Calculated properties

compound & space group & system & theory & remark & result & experimental value \\
\hline
MgHg6Se5Te2 & R3m & -2.4% biaxial strain in the (0001) plane & DFT-r2SCAN & - & volume 30 Å³/atom & - \\
HfRu2B2 & No. 139 & at a pressure of 4 GPa & WC & - & near-Fermi-level density of states (DOS, window half-width ≈ 0.2 eV) 0.597 states/eV per atom & - \\
In2Al2PSb3 & No. 160 & - & DFT-HSE06 & - & near-Fermi-level density of states (DOS, window half-width ≈ 0.2 eV) 0.025 states/eV per atom; GH 28.24 GPa; Young's modulus E in the Hill approximation 72.12 GPa; elastic stiffness constant C11 92.64 GPa; elastic stiffness constant C12 34.23 GPa; elastic stiffness constant C13 30.10 GPa & - \\
Fr2NaGaCl6 & No. 225 & - & PET-MAD-S 1.6 (machine-learned potential) & - & volume 28 Å³/atom & - \\
SnSi3O8 & No. 12 & - & rigid-ion Morse (force field) & - & volume 9 Å³/atom & - \\
MgCd2S3 & No. 156 & under biaxial strain of -3% in the (0001) plane & DFT (LDA) & - & calculated min. direct gap 1.473 eV & - \\
CdAg3 & No. 187 & - & DFT-PBEsol & - & enthalpy of formation 0.0 eV/atom & - \\
manganese diselenide (MnSe2) & No. 194 & in the VSe2 lattice & DFT (LDA) & - & near-Fermi-level density of states (DOS, window half-width ≈ 0.2 eV) 0.773 states/eV per atom; spin polarization near the Fermi level 61.32 %; maximum site-projected spin moment 1.322 Bohr magnetons & unstrained MnSe2 (cubic, Pa-3): ordered moment = 5 μB (for Mn, 4.2 K) \\
ZrB & Cmcm & - & DFT-r2SCAN & without LO-TO splitting & highest Γ-point phonon frequency 610 1/cm & - \\
WSSe & No. 160 & - & DFT (LDA) & - & volume 18 Å³/atom & - \\
L12 Mn3Ge & No. 221 & under biaxial strain of -2% in the (001) plane & HSEsol & doubtful & strain energy 3.963 meV/atom; average in-plane stress (σxx + σyy)/2 (tensile > 0) -1.894 GPa & - \\
W2AlC & No. 194 & - & TM & - & volume 13 Å³/atom & - \\